DFT results

gaseous SH(NMe2)⁺, doublet, cation of: (dimethylamido)hydridosulfur / ωB97X-D3(BJ) / S Hirshfeld charge 0.34 e / Hirshfeld net atomic charge of the lone H substituent at the central S 0.13 e / partial charge of the N(CH₃)₂ ligand by Hirshfeld partitioning 0.53 e / Hirshfeld spin density on S 0.40 / spin population (Hirshfeld) of the terminal hydrogen attached to the central sulfur 0.01 / Hirshfeld spin pop. on NMe2 0.58
gaseous SOF3, name: trifluorooxosulfur / ωB97X-D3(BJ) / S Hirshfeld charge 0.56 e / O Hirshfeld charge -0.25 e / least positive fluorine partial atomic charge (Hirshfeld) -0.12 e / most positive fluorine Hirshfeld atomic charge -0.06 e / Hirshfeld spin density on S 0.43 / Hirshfeld spin density on O 0.10